HSE06 ΔSCF on r2SCAN+rVV10 geometries gives a C atom (in C3H7O; bonded to 3 H and C; one of 2 alike) of the adsorbed product of the step Ti(OiPr)4 → Ti(OiPr)3* + OiPr* on bare anatase TiO2(101) (coverage 0.86 per nm²) (remark: not checked against measurements; the product may have lower forms) a core-level C 1s binding-energy shift (relative to C bonded to 3 H and C in gaseous Ti(OiPr)4) of 0.05 eV.
PBEsol on HSE06 geometries predicts that Cd on Si's site in 4H-SiC (space group P63mc) (4H polytype, charge -1, spin 1/2, on the hexagonal site of Si, about C1 symmetry, nucleus: C with 4 Si at 1.87 to 1.89 Å, 6.41 Å from the atom with the most spin) has a ¹³C Fermi contact term a of 6.23 MHz, a dipolar part of the ¹³C hyperfine interaction, (A∥ − A<sub>iso</sub>)/2 of 6.66 MHz and a net unpaired spin inside the atomic Voronoi polyhedron of 0.058 electrons.
LAK on r2SCAN geometries predicts that an O atom (bonded to 3 In at 2.05 to 2.10 Å) in amorphous In-Ga-O with In:Ga = 3:1 (defect-free, quenched sample 7) (remark: such values missed their lab check; a learned potential made the glass) has a C_Q(¹⁷O) of 4.06 MHz.
DD-PBE0 on HSE06 geometries predicts that a Mg-on-Al substitution in theta-alumina (space group C2/m, monoclinic) (charge +1, spin 1, on the Al site with 6 O at a mean 1.93 Å, about Cs symmetry, nucleus: O with 2 Al at 1.83 to 1.97 Å and 1 Mg at 2.11 Å, with the most spin, mean of 2 alike) has a ¹⁷O A<sub>iso</sub> of -29.2 MHz, an axial component of the ¹⁷O hyperfine tensor, (A∥ − A<sub>iso</sub>)/2 of -64.8 MHz, a ¹⁷O C<sub>Q</sub> of -14.9 MHz and a net unpaired spin inside the atomic Voronoi polyhedron of 0.864 electrons.
ωB97M-V//ωB97X-D3(BJ) predicts that the initial complex of TiHI<sub>3</sub> with BH<sub>3</sub> on the gas-phase ligand-exchange pathway to TiH<sub>2</sub>I<sub>2</sub> + BH<sub>2</sub>I (singlet) (remark: not checked against measurements) has a ΔH(298 K) relative to separated reactants of -185.7 kJ mol⁻¹.
r2SCAN+rVV10//rev-vdW-DF2 gives the reaction O2* → 2 O* on Rh(211) precovered with 5.6 Cl per nm² (1.07 nm² cell) (remark: the same calculation in rev-vdW-DF2 missed its lab check on clean surfaces' barriers; the saddle is mainly another motion than the bond's breaking; the slab's lower magnetic state isn't used) a reverse activation barrier from the separately adsorbed products of 2.09 eV and a ΔE<sub>TS</sub> relative to the clean surface (gas-phase reference for both) of 0.81 eV.
RPBE on r2SCAN geometries gives Hf substituting for Ru in amorphous Ru<sub>70</sub>Ta<sub>30</sub> (mean over sites) (remark: the same calculation in r2SCAN missed its lab check; a learned potential made the glass; some hops differ from the host atom's; only 2 sites gave a value; sites were chosen for an easy hop of the host's atom) an activation energy offset from ruthenium self-diffusion by vacancy hopping (migration energy difference minus vacancy binding energy) of -1.18 eV.
HSE06 on r2SCAN geometries predicts that an O atom (bonded to 2 Ga and 2 Zn; 3.17 Å from the defect) at an O vacancy with one H 2.2 Å away (charge -1; as H on metal; the missing O was bonded to 2 Ga and 1 Zn; the metals nearest to the vacant site are Ga at 1.6 Å, Ga at 1.6 Å, Zn at 2.1 Å, Ga at 3.2 Å and Zn at 3.4 Å) in a-InGaZnO<sub>4</sub> (cooling rate 3 K/ps) (remark: such values missed their lab check; a learned potential made the glass; metals trap two of the electrons, and in HSE06 such forms are almost never as stable as charge +1) has a C_Q(¹⁷O) of 3.18 MHz.
r2SCAN ΔSCF predicts that Zr on La's site next to a vacancy of O in hexagonal La2O3 (space group P-3m1) (charge +3, on the O site with 4 La at 2.37 to 2.45 Å, atom: O with 1 Zr at 2.17 Å and 4 La at 2.65 to 2.83 Å, 2.2 Å from the defect) (remark: such values missed their lab check) has an O 1s XPS chemical shift vs. the equivalent site in the defect-free crystal of 0.67 eV, an O 1s core-level binding energy shift relative to the average over O sites in the perfect crystal of 0.41 eV, an initial-state O 1s binding-energy shift with respect to the corresponding site in the pristine crystal of 0.58 eV and a core-hole screening component of the oxygen 1s XPS chemical shift vs. the same crystallographic site in the defect-free crystal of 0.09 eV.
r2SCAN+rVV10 gives the etch step (*O)2SiF2 + H2O(g) → (*O)SiF2(OH) + *OH (H2O breaking the Si-O back bond; once the site has reacted with 2 HF) on bare α-quartz SiO2(0001), closed by siloxane bridges (1.44 nm² cell) a Si-O separation at the saddle point (bond formed in the reaction) of 1.79 Å, an O-H separation at the saddle point (bond formed in the reaction) of 1.12 Å, an O-H separation at the saddle point (bond broken in the reaction) of 1.33 Å, a Si-O separation at the saddle point (bond broken in the reaction) of 1.89 Å and a lower-bound estimate of the imaginary harmonic frequency at the transition state of 762 cm⁻¹.
transition-state theory with Eckart tunneling on ωB97M-V//ωB97X-D3(BJ) gives the gas-phase reaction Hf(CH3O)(MeCp)2(CH3) + cyclo[OSiH2OSiH2OSiH2] → Hf(OSiH2OSiH2OSiH2(cyclo[C(CH3)CHCHCHCH]))(CH3O)(MeCp)(CH3) (second reactant: a molecular model of a siloxane ring of three Si; surface modeled: silica) (remark: not checked against measurements; a far lower saddle may exist) a base-10 logarithm of the limiting high-pressure rate constant k<sub>∞</sub> in cm³ molecule⁻¹ s⁻¹ at 100 °C of -39.1, a base-10 logarithm of the limiting high-pressure rate constant k<sub>∞</sub> in cm³ molecule⁻¹ s⁻¹ at 200 °C of -34.2, a base-10 logarithm of the limiting high-pressure rate constant k<sub>∞</sub> in cm³ molecule⁻¹ s⁻¹ at 300 °C of -31.0 and a base-10 logarithm of the limiting high-pressure rate constant k<sub>∞</sub> in cm³ molecule⁻¹ s⁻¹ at 400 °C of -28.8.
DFT (PBEsol) gives perovskite-type SrZrO<sub>3</sub> in which tantalum replaces 1 of the zirconium atoms and nitrogen replaces 1 of the oxygen atoms in 8 formula units (lowest arrangement found, stress-free, space group P1, pseudocubic axes a ≤ b ≤ c) (remark: not checked against measurements; the cell is polar, so this may be a frozen ferroelectric's response; includes local shifts around the defects) an ionic dipole moment per unit volume from formal charges of 3.7 μC/cm2.
HSE06 hybrid DFT gives an Ag-on-Ta substitution in LiNbO3-type lithium tantalate a luminescence band width at 300 K for capture of an electron by the defect with charge -2 of 0.72 eV.
r2SCAN ΔSCF on r2SCAN+rVV10 geometries predicts that an O atom (bonded to Mo; accepting an H bond from O) of intact adsorbed MoO2Cl2 on hydroxylated monoclinic HfO2(001), with 7.6 bridging OH per nm² (coverage 0.95 per nm²) (remark: its lab check passed, but had no case like this) has a BE(O 1s) relative to E<sub>vac</sub> of the surface prior to adsorption (single-line experimental calibration) of 536.55 eV, an oxygen 1s core-electron binding energy shift (ΔCEBE) from the same level in the substrate of 1.25 eV, an O 1s BE shift from the substrate line (initial-state part only) of 1.56 eV and a final-state component of the O 1s CLS (referenced to the substrate line) of -0.31 eV.
rev-vdW-DF2//r2SCAN+rVV10 gives Mo(CO)6 adsorbed on hydroxylated bixbyite In2O3(111), with 3.4 bridging OH per nm² (coverage 0.56 per nm², intact) (remark: not checked against measurements) an adsorption energy (negative if bound) of -0.52 eV.
HSE06 on r2SCAN geometries predicts that an In atom (neighbours O at 2.04, 2.06, 2.08 and 2.08 Å; nearest metal Zn at 3.10 Å; 4.53 Å from the defect) at an O vacancy holding one H (charge 0; as H on metal; the missing O was bonded to 1 Ga and 2 Zn; nearest metals Ga at 1.9 Å, Zn at 2.0 Å, Zn at 2.3 Å, In at 2.8 Å and Zn at 3.5 Å) in amorphous In-Ga-Zn oxide (In:Ga:Zn = 1:1:4) (remark: not checked against measurements; a learned potential made the glass; it may ionize in a larger cell; this method's Ga and In couplings were 30 to 70% too small in two measured radicals; the isotropic part lacks core polarization; this form is never the stable one in HSE06) has an isotropic hyperfine constant A<sub>iso</sub> of ¹¹⁵In of 44.9 MHz, a weakest principal hyperfine coupling to the indium-115 nucleus of 43.3 MHz, a ¹¹⁵In A-tensor principal value (middle by absolute value) of 45.5 MHz and a ¹¹⁵In hyperfine interaction along the principal axis of strongest coupling of 46.0 MHz.